{"compound": "RbPtGe2", "space_group": "Cmcm", "method": "r2SCAN meta-GGA", "mean imaginary part of the interband dielectric function from 800 to 2500 nm": 18}
{"compound": "MoCoNi2", "space_group": "I-4m2", "method": "r2SCAN meta-GGA", "mean imaginary part of the interband dielectric function from 800 to 2500 nm": 48}